DFT results

With PBE0@PBE, we obtain for ordered Hf0.75Zr0.25O2 (Amm2) ((100)-plane biaxial strain: -0.8%) a computed minimum direct energy gap of 7.188 eV.
With GW (G₀W₀@PBE), we obtain for cubic ZnTe ((001)-plane biaxial strain: +1.5%) a computed minimum direct energy gap of 2.110 eV. When unstrained ZnTe (cubic, F-43m) is measured, the band gap is 2.26 eV (300 K).